{"compound": "Al2Ga2PAs2Sb", "space_group": "P1", "method": "PET-OMat-S (machine-learned potential)", "longitudinal speed of sound in a polycrystal [km/s]": 5.143, "transverse speed of sound in a polycrystal [km/s]": 2.990, "elastic Debye temperature [K]": 340.6}
{"compound": "Hf₅Ge₃N", "space_group": "P6₃/mcm", "method": "r2SCAN", "lattice constant a [Å]": 7.880, "lattice constant c [Å]": 5.580}
{"compound": "CuInSn", "space_group": "P4₂/mmc", "system": "(101) facet, 7.3-Å-thick slab", "method": "vdW-DF-cx", "work function [eV]": 4.06}
{"compound": "γ-titanium aluminide", "space_group": "P4/mmm", "system": "Ru_Ti, substitution level 1/16", "method": "vdW-DF2", "density of states within about 0.4 eV of the Fermi level [states/eV per atom]": 0.874}
{"compound": "Y₄AgIn", "space_group": "P4/mmm", "system": "(110) facet, 5.0-Å-thick slab", "method": "HSE06", "remark": "doubtful: it includes the strain energy of another functional's geometry", "surface energy [J/m2]": 0.93}
{"compound": "Nb₇Ir₆", "space_group": "R-3m", "system": "(10-11) facet, 4.5-Å-thick slab", "method": "PBEsol", "surface energy [J/m2]": 2.99}
{"compound": "Lu₂SnCl₂", "space_group": "P-3m1", "method": "HSE06+D3(BJ)", "calculated band gap [eV]": 0.00}
{"compound": "Ca2Ir4ZnGa3", "space_group": "P-4m2", "method": "PBEsol", "lattice constant a [Å]": 4.130, "lattice constant c [Å]": 10.40}
{"compound": "PdAgSn₄", "space_group": "P4/mmm", "method": "PET-MAD-S 1.6 (machine-learned potential)", "volume [Å³/atom]": 24.3}
{"compound": "Nb4SiBi2", "space_group": "I4/mcm", "method": "GAM", "density of states within about 0.4 eV of the Fermi level [states/eV per atom]": 0.618}
{"compound": "Ba2NF", "space_group": "R-3m", "system": "(10-10) surface, 8.0 Å film", "method": "r2SCAN", "mean distance to the nearest neighbour [Å]": 2.561, "distance between the film's outermost nuclei [Å]": 7.073, "shortest distance between two atoms [Å]": 2.460}
{"compound": "Na₃Sr₃AsSb₂", "space_group": "P-62m", "method": "MS0", "hole mass (harmonic mean over directions) [m_e]": 0.304}